* La-doped wurtzite Al0.83Sc0.17N with La on 16.7% of cation sites, stress-free, single Al32Sc8La8N48 special quasirandom structure, collective polarization reversal through the hexagonal-BN-like intermediate: LDA (remark: not checked against measurements) energy barrier to polarisation reversal, ΔEb 174.0 meV per formula unit, energy of the switched state relative to the initial state, with the dopant sites unchanged -21.1 meV per formula unit, ½ΔP on switching, c-axis component 108.7 μC/cm2
* SiH3SiH2(ads) on Rh(111) with an initial acetylacetonate coverage of 1.9 per nm², 1.57 nm² cell, acac: acetylacetonate: rev-vdW-DF2 (remark: a bond is so stretched that an adsorbate may be little more than its pieces; an adsorbed state may be short-lived) d_min(Si–Rh), adsorbate Si to surface Rh 2.26 Å, d_min(H–Rh), adsorbate H to surface Rh 1.61 Å, r_max(Si–H), adsorbate-internal bonds 1.89 Å, length of the Si–Si bond in the adsorbed state 2.92 Å
* Ag3O (silver oxide) (space group P-31m, #162), r2SCAN-relaxed structure: PBEsol (remark: it has a gap, or nearly one, in some functional, so may be no metal) ρ₀λ product along a (constant mean free path approximation) 47.1 ×10⁻¹⁶ Ω m², ρλ along the c axis at constant λ 34.1 ×10⁻¹⁶ Ω m², resistivity scaling figure of merit ρλ (constant-λ approximation, from orientation-averaged σ) 41.8 ×10⁻¹⁶ Ω m²
* the gas-phase reaction NbCl5 → NbCl4 + Cl: optB88-vdW//PBE0-D3(BJ) (remark: not checked against measurements) ΔHr(T = 298 K) 316.1 kJ mol⁻¹